Q: What does HSE06 ΔSCF on r2SCAN+rVV10 geometries give for a C atom (in C4H12O4Ti; bonded to 3 H and O; C-O 1.40 Å; one of 3 alike) of reacted Ti(OMe)4 (turned into C4H13O5Ti (with OH from the slab, on Si)) on Si(100)-(2×1):H,OH with one of each on every dimer and all OH along the same edge of the row (coverage = 0.85/nm2) (remark: not checked against measurements; the surface is metastable, as it has a lower form; other products may be lower)?
A: The core-level C 1s binding-energy shift (relative to C bonded to 3 H and O in gaseous Ti(OMe)4) is -0.65 eV.

Task: estimate the r2SCAN ΔSCF result for C on O's site next to Nb on Hf's site in monoclinic HfO2 (P21/c) (charge -1, on the O site with 4 Hf at 2.14 to 2.25 Å, atom: C with 1 Nb at 1.92 Å and 3 Hf at 2.20 to 2.25 Å, part of the defect) (remark: such values missed their lab check).
Answer: C 1s core-level binding energy shift relative to interstitial C in charge state +4 -11.37 eV, initial-state contribution to the C 1s core-level shift relative to interstitial C in charge state +4 -9.84 eV and final-state relaxation contribution to the C 1s BE shift (reference: C interstitial at charge +4) -1.53 eV

Task: estimate the r2SCAN+rVV10//rev-vdW-DF2 result for the dissociation of adsorbed CCHNH2 into adsorbed CCHNH and H on the Co/Si-terminated CoSi2(110) surface (remark: not checked against measurements).
Answer: reaction energy with each species adsorbed separately -0.52 eV

Task: estimate the rev-vdW-DF2//r2SCAN+rVV10 result for the reaction O-AlMeCl* + H2 → O-AlHCl* + CH4 (co-reactant's ligand exchange; following O-H* + AlMe2Cl → O-AlMeCl* + CH4; the grafted Al is bonded to one O and one OH of the surface) on α-cristobalite SiO2(101) with a single-silanol density of 4.9 nm⁻² (1.63 nm² surface cell) (remark: r2SCAN+rVV10 missed its lab check on barriers).
Answer: activation energy from the adsorbed state 1.88 eV, transition-state energy relative to the separated reactants 1.81 eV, E_a,rev (from adsorbed products) 2.10 eV and overall E_a (max. rise from any state to a later state, incl. desorption) 1.88 eV

Q: What does ωB97X-D3(BJ) give for the transition state for the oxidative addition reaction Pt(CH2CHCH2)2 + CH4 → PtH(CH2CHCH2)2(CH3) in the gas phase (reaction path with spin multiplicity 1)?
A: The magnitude of ν_imag is 893 1/cm and the sum of Hirshfeld charges on the atoms of the first reactant is 0.07 e.

Q: What does PBEsol ΔSCF on r2SCAN+rVV10 geometries give for a P atom (bonded to 3 O and C) of intact adsorbed BuPO3H2 on surface-hydroxylated m-ZrO2(-111) (4.5 OH_br/nm²) (coverage = 0.75/nm2) (remark: its lab check passed, but had no case like this; at best metastable, as a reacted form is lower)?
A: The P 2p3/2 core ionization energy (relative to the vacuum level of the surface with no adsorbate, calibrated using one experimental peak) is 137.93 eV.

Task: estimate the PBEsol (partly with r2SCAN force constants) + T-matrix and Boltzmann transport result for substitutional W (W(C)) in cubic diamond (C) (1E20 defects/cm3 of charge +2, W relaxes away from the ideal site, phonon scattering by carriers not included) (remark: the same calculation in r2SCAN missed its lab check on dopants that give free carriers; from a small supercell, whose images affect the defect strongly).
Answer: lattice thermal conductivity κ_L at room temperature in the mass-only approximation for defect scattering 495 W/(m K) and κ_L (300 K, defect IFC perturbation only) 748 W/(m K)

Q: What does HSE06 ΔSCF give for a Ga atom (bonded to 4 N at 1.92 to 2.10 Å; 4.6 Å from the defect's centre; 1.5 Å into the GaN from the interface at the Ga face (0001) of GaN) at a Ga vacancy (charge -3; 6.1 Å into the GaN from the interface at the Ga face (0001) of GaN) in a stack of Al2O3 on (0001) GaN (remark: atoms' shifts narrowly missed their lab check; one small model of the interface; the glass has partly ordered)?
A: The Ga 2p core-level shift relative to the same atom in the defect-free structure is -1.21 eV.

Q: What does HSE06 on r2SCAN geometries give for substitutional Ga on the P site at the In-core 30° Shockley partial in InP (F-43m) (Burgers vector 1/6⟨112⟩, line along ⟨110⟩, glide plane (111), core structure: glide set, with its core atoms paired along the line, one defect per 16.7 Å of line) (remark: the same calculation in r2SCAN missed its lab check in Si)?
A: The E_b to the dislocation (E_b > 0 attractive), E_F − E_VBM = 0.83 eV is 1.37 eV and the E_b to the dislocation (E_b > 0 attractive), E_F − E_VBM = 1.33 eV is 0.63 eV.

Q: What does HSE06 give for Ba on Zr's site in ZrSiO4 (I41/amd)?
A: The PL band width W(300 K) for electron capture by the -1 state is 0.61 eV.

Q: What does rev-vdW-DF2 give for CH2 on Al-terminated Al3Ti(110) with 12.1 C atoms per nm² preadsorbed (1.4 nm² surface supercell) (remark: the surface itself rearranges; the layer rearranges into a lower form than its reference; an adsorbed state may be short-lived; the search may have missed a lower arrangement of the layer; may include a further rebuilding of the surface)?
A: The shortest C-Al distance (adsorbate C, surface Al) is 1.98 Å and the C–H bond length in the adsorbate is 1.10 Å.

Task: estimate the r2SCAN+rVV10 result for a C atom (bonded to 2 H, C and Ga; one of 2 alike) of intact adsorbed GaEt3 on distorted, bare (100) slab of cubic TaN (coverage = 0.65/nm2) (remark: the thin slab distorts; the surface is metastable, as it has a lower form).
Answer: bonded C–H distance 1.09 Å, bond distance R(C–C) 1.53 Å, bonded C–Ga distance 1.98 Å and height relative to the topmost heavy atom of the surface before adsorption 3.2 Å

Q: What does HSE06 on r2SCAN geometries give for Al-site Ga in the core of the 30° Al-core Shockley partial in AlSb (F-43m) (Burgers vector 1/6⟨112⟩, line along ⟨110⟩, glide plane (111), core structure: glide set, with its core atoms paired along the line, one defect per 17.5 Å of line) (remark: the same calculation in r2SCAN missed its lab check in Si)?
A: The binding energy to the dislocation in charge state 0 (positive = attractive) is 0.18 eV.

Task: estimate the PBEsol on HSE06 geometries result for Al-site Ca next to Al-site Ca (Ca(Al)–Ca(Al)) in 2H-AlN (0 charge state, S = 1, near-C1 symmetry).
Answer: total aluminum spin population 0.03 electrons, total calcium spin population 0.10 electrons and total nitrogen spin population 1.87 electrons

Q: What does rev-vdW-DF2//r2SCAN+rVV10 give for the reaction MoOCl4 → MoOCl3* + Cl* (dissociative adsorption) on Rh(111) clean surface (surface cell area 0.99 nm²) (remark: not checked against measurements; its electronic state is in doubt; r2SCAN+rVV10's magnetism here may be an artefact)?
A: The E_ads before reaction (negative = bound) is -3.28 eV, the energy of the product relative to the separated reactants is -3.80 eV and the best-site reaction energy, separated reactants to product (best of the sites found) is -3.98 eV.

Task: estimate the HSE06 result for vanadium (V, which isn't a vacancy) on Ti's site in anatase TiO2 (I41/amd) (charge -1, spin 1, about C2v symmetry, nucleus: O with 3 Ti at 1.90 to 2.01 Å, 4.28 Å from the atom with the most spin, mean of 2 alike).
Answer: isotropic part of the ¹⁷O hyperfine tensor -0.56 MHz, ¹⁷O anisotropic hfi parameter (A∥ − a)/2 0.12 MHz, ¹⁷O nuclear quadrupole coupling e²Qq/h -1.13 MHz, EFG asymmetry (V_xx − V_yy)/V_zz 0.75 and spin density integrated over the atom's Voronoi cell 0.001 electrons

Task: estimate the HSE06 result for a Ga vacancy near the interface of SiO2 on the polar faces of GaN (3.9 Å into the GaN from interface 2, the N face, (000-1), of GaN against SiO2, at a site bonded to 4 N) (remark: one site in one model; this method missed its lab check).
Answer: effective electron correlation energy, U_eff, of the defect in charge state -1 0.46 eV

Q: What does harmonic transition-state theory on r2SCAN+rVV10//rev-vdW-DF2 give for the reaction Si(CH3)3(OC(CH3)(CHC(CH3)(O)))* → acac* + Si(CH3)3* on Cu(111) (acac: acetylacetonate) (remark: the same calculation in rev-vdW-DF2 missed its lab check on barriers)?
A: The log10 of the forward rate coefficient in s⁻¹ at 200 °C is -2.7, the log10 of the forward rate coefficient in s⁻¹ at 300 °C is -0.1, the log10 of the forward rate coefficient in s⁻¹ at 400 °C is 1.8, the log10(k_rev/s⁻¹) at 300 °C, per site at unit coverages is 1.1 and the log10 of the reactive sticking probability at 300 °C is -7.3.

Q: What does RPBE give for S diffusion along the coincident-site Cu(111)/SiO2(0001) heterointerface (O-terminated α-quartz SiO2) (4:1 heterointerface supercell, azimuthal angle 0°, misfit strain of 2.8% and 2.8% accommodated in SiO2) (remark: the same calculation in r2SCAN missed its lab check; an idealized interface)?
A: The activation energy for diffusion along [-101] (including any defect formation energy) is 0.98 eV and the activation energy for diffusion along [1-21] (including any defect formation energy) is 0.98 eV.

Task: estimate the LAK with a full core hole on r2SCAN geometries result for a hydroxyl's O at interstitial H (charge +1) in a-Ga-Zn-O (cation ratio Ga:Zn = 5:1) (remark: such values missed their lab check; a learned potential made the glass; some sites include a lasting rearrangement of the glass).
Answer: variability (1 SD) of the shift in the intensity-weighted mean energy of the O K-edge absorption across 33 sites 0.29 eV, shift of the O K-edge absorption centroid relative to the same atom without the defect, mean over the 24 sites bonded to 2 Ga 1.09 eV, O K-edge absorption centroid shift relative to the same atom without the defect, averaged over the 3 sites coordinated by 2 Ga and 1 Zn 0.60 eV and O K-edge absorption centroid shift relative to the same atom without the defect, averaged over the 4 sites coordinated by 1 Ga and 1 Zn 0.84 eV

Q: What does LC-ωPBE-D3(BJ)/SMD//B3LYP-D4 give for the aqueous oxidation of the Si-Si bond of SiH-Si at a corner of a ten-atom cage cut from silicon and capped with H, as on a (111) face (a cluster model of silicon) by peracetic acid with HF (3 extra explicit H2O, preassociated etchant at 1 mol/L, multistep oxidation) (remark: this method missed its lab check; the change with temperature is unreliable)?
A: The log10 of the Eyring rate constant per bond (s⁻¹) at 80 °C and 1 M preassociated etchant is -8.6.

Q: What does HSE06 give for Zn-site Pd (Pd(Zn)) in wurtzite ZnO (P6_3mc) (charge -1, spin 1/2, about Cs symmetry, nucleus: O with 4 Zn at 1.98 to 1.99 Å, 3.09 Å from the atom with the most spin)?
A: The ¹⁷O A-tensor eigenvalue of smallest magnitude is -18.5 MHz, the oxygen-17 hyperfine interaction tensor eigenvalue with the middle absolute value is -18.6 MHz, the oxygen-17 hyperfine interaction tensor eigenvalue farthest from zero is -28.1 MHz and the core-polarization contribution to the ¹⁷O isotropic hyperfine coupling constant is 2.25 MHz.

Q: What does LAK + Landauer transport give for Cu substituting for Al at the Σ5 (210)[001] symmetric tilt grain boundary in CsCl-type NiAl (2.73 solute atoms per nm²) (remark: the same calculation in r2SCAN missed its lab check on pure metals' clean boundaries; may not be converged)?
A: The RA_doped − RA_clean is 0.101 fΩ m², the specific resistance is 0.952 fΩ m², the average reflection probability R is 49.1 % and the conductance per area from the Landauer formula is 0.5157 ×10¹⁵ S/m².

Task: estimate the r2SCAN+rVV10 result for a gain peak (mostly the antisymmetric C-H stretch of CH3 bonded to Si; the higher in wavenumber of 2 such) in the infrared difference spectrum (after less before, reacting groups only, field normal to the surface, 20 cm-1 line width) of the step SiMe3(NMe2) → SiMe3* + NMe2* on bare hexagonal La2O3(0001) (1.2 nm² cell) (remark: such values missed their lab check in r2SCAN+rVV10; the product may have lower forms).
Answer: harmonic frequency 3082 1/cm